Calculated properties

## Sc2InN3 in Pmmm
PBEsol results
remark: doubtful
static relative permittivity: 55.6

## InGaP2 in Pmn21, Pb substituting for Ga, under -2.25% of biaxial strain in the (001) plane, 1 in 8
SevenNet-l3i5 (machine-learned potential) results
substitutional energy: 1.63 eV

## Ge3STe2 in Cm
HSE06 results
theoretical energy gap: 0.72 eV

## MgO in Fm-3m, (110) surface, 22.3 Å film
MACE-MPA-0 (machine-learned potential) results
surface energy: 1.96 J/m²
experiment: MgO (Fm-3m): surface energy 1.2 J/m² (single crystal, solid-vapour)

## GeTiO3, Sb(Ge) center in a sheet, 25% Sb substitution
HSE06 results
remark: doubtful
electron affinity: 3.05 eV

## ordered MgGe0.5Si0.5N2 in Pc
PBE results
electron effective mass m*: 0.30 m₀

## LiAg2 in P2/m
r2SCAN results
D(E) averaged from about 0.2 eV below to about 0.2 eV above E_F: 0.262 states/eV per atom

## LuCuS2 in P3m1, (11-20) surface, 5.7 Å film
PBE results
theoretical energy gap: 1.25 eV